DFT results

Calculations on the Cd₃HgSeTe₃(112̄0) surface (space group No. 160) (slab thickness = 11.3 Å) with Stillinger-Weber (force field) yield a surface energy σ of 0.56 J m-2.

Calculations on the (11-20) surface of TaNb2P3 (space group P-6m2) (6.7 Å film) with SevenNet-0 (machine-learned potential) yield a surface energy σ of 1.88 J m-2.

With GGA-PBEsol, we obtain for the (101) surface of Zr2Si (space group I4/mcm) (4.1 Å film) a surface energy σ of 2.15 J m-2.

Calculations on the Ta₂V₃Si(101̄0) surface (space group No. 194) (slab thickness = 4.3 Å) with PET-MAD-S 1.6 (machine-learned potential) yield a surface energy σ of 3.11 J m-2.

With LDA, we obtain for the NbWB₂(010) surface (space group No. 38) (slab thickness = 9.6 Å) a surface energy σ of 4.34 J m-2.

Calculations on the orthorhombic platinum monogermanide(001) surface (slab thickness = 12.2 Å) with GGA-PBEsol yield a surface energy σ of 1.39 J m-2.

Calculations on the Pt₃Au(001) surface (space group No. 15) (slab thickness = 4.6 Å) with GGA-PBE (remark: doubtful: it includes the strain energy of another functional's geometry) yield a surface energy σ of 1.18 J m-2.

With LDA, we obtain for the face-centered cubic actinium(110) surface (slab thickness = 9.8 Å) (remark: doubtful: it includes the strain energy of another functional's geometry) a surface energy σ of 0.81 J m-2.

With vdW-DF2, we obtain for the ZrV₂N₃(101̄0) surface (space group No. 164) (slab thickness = 10.5 Å) (remark: doubtful: it includes the strain energy of another functional's geometry) a surface energy σ of 1.55 J m-2.

With GGA-PBEsol, we obtain for the SnSiO₄(100) surface (space group No. 113) (slab thickness = 4.5 Å) a surface energy σ of 0.59 J m-2.

Calculations on the (001) facet of magnesium oxide (MgO) (space group No. 225) (slab thickness = 12.5 Å) with LDA yield a surface energy σ of 1.17 J m-2. Experimentally, it has a surface energy of 1.2 J/m² ((001) face, extrapolated to 0 K).

Calculations on the Co₂HfSi₂(100) surface (space group No. 139) (slab thickness = 7.4 Å) with SCAN (remark: doubtful: it includes the strain energy of another functional's geometry) yield a surface energy σ of 2.91 J m-2.

With r2SCAN+D3(BJ)-ATM, we obtain for the (100) facet of strontium chloride (SrCl₂) (space group No. 58) (slab thickness = 6.6 Å) a surface energy σ of 0.36 J m-2.

With GGA-PBEsol, we obtain for the (10-10) surface of LiCu2Cd (space group P63/mmc) (3.7 Å film) a surface energy σ of 1.34 J m-2.

Calculations on the (11-20) surface of NiAl7 (space group P-6m2) (4.2 Å film) with GGA-PBE (remark: doubtful: it includes the strain energy of another functional's geometry) yield a surface energy σ of 1.11 J m-2.

Calculations on the (001) facet of dicobalt carbide (Co₂C) (space group No. 58) (slab thickness = 7.1 Å) with GGA-PBE (remark: doubtful: it includes the strain energy of another functional's geometry) yield a surface energy σ of 2.79 J m-2.

With MEAM (force field), we obtain for the (110) surface of Mn2CoNi (space group P4/mmm) (4.0 Å film) a surface energy σ of 1.29 J m-2.

With GGA-PBEsol, we obtain for the WZ aluminum arsenide(101̄0) surface (slab thickness = 10.4 Å) a surface energy σ of 0.71 J m-2.

Calculations on the (0001) surface of Ag (space group R-3m) (4.9 Å film) with GGA-PBEsol (remark: doubtful: it includes the strain energy of another functional's geometry) yield a surface energy σ of 1.01 J m-2. Experimentally, Ag (Fm-3m) has a mean surface energy of 1.13 J/m² (solid-vapor).

Calculations on the (001) surface of C49 TiSi2 (space group Cmcm) (3.5 Å film) with optB88-vdW (remark: doubtful: it includes the strain energy of another functional's geometry) yield a surface energy σ of 1.74 J m-2.

With GGA-PBE, we obtain for the SrCa₃O₄(112̄0) surface (space group No. 166) (slab thickness = 8.6 Å) (remark: doubtful: it includes the strain energy of another functional's geometry) a surface energy σ of 1.39 J m-2.

Calculations on the CsCl-type TaW(110) surface (slab thickness = 6.9 Å) with GGA-PBE yield a surface energy σ of 2.95 J m-2.

With GGA-PBE, we obtain for the NaCl-type potassium iodide(001) surface (slab thickness = 10.8 Å) a surface energy σ of 0.08 J m-2. Measurements on it find a surface energy of 0.139 J/m² ((001) face, extrapolated to 0 K, cleavage or contact angle).

Calculations on the (010) surface of WGeSi (space group Cmcm) (12.1 Å film) with PET-MAD-S 1.6 (machine-learned potential) yield a surface energy σ of 1.65 J m-2.

Calculations on the Al₃PAsSb(010) surface (space group No. 44) (slab thickness = 6.2 Å) with GGA-PBE yield a surface energy σ of 0.70 J m-2.

Calculations on the (010) surface of MgCdZn2O4 (space group Cm) (6.8 Å film) with MACE-MPA-0 (machine-learned potential) yield a surface energy σ of 0.87 J m-2.

Calculations on the NiFe(112̄0) surface (space group No. 166) (slab thickness = 5.0 Å) with r²SCAN (remark: doubtful: it includes the strain energy of another functional's geometry) yield a surface energy σ of 2.31 J m-2.

With WC, we obtain for the (111) surface of AuSn2 (space group Fm-3m) (11.6 Å film) (remark: doubtful: it includes the strain energy of another functional's geometry) a surface energy σ of 0.47 J m-2.

Calculations on the cubic boron arsenide(110) surface (space group No. 216) (slab thickness = 15.3 Å) with GGA-PBEsol (remark: doubtful: it includes the strain energy of another functional's geometry) yield a surface energy σ of 1.67 J m-2.

With PW91, we obtain for the (111) surface of Cu (space group Fm-3m) (12.4 Å film) (remark: doubtful: it includes the strain energy of another functional's geometry) a surface energy σ of 1.27 J m-2. In experiments on Cu (fcc, Fm-3m), the mean surface energy is 1.7 J/m².

Calculations on the (110) surface of MnCo (space group Pm-3m) (4.0 Å film) with MEAM (force field) yield a surface energy σ of 1.65 J m-2.

Calculations on the Hf₂TiN₃(110) surface (space group No. 139) (slab thickness = 6.7 Å) with PET-MAD-S 1.6 (machine-learned potential) yield a surface energy σ of 1.47 J m-2.